Computed values

formula & symmetry & functional & computed smallest direct gap [eV] \\
\hline
tetragonal Ag$_2$Bi$_2$O$_4$Se$_2$Zr & I4/mmm & SCAN0 & 2.847 \\
HfSnO4 & Cmmm & DD-PBE0 & 4.624 \\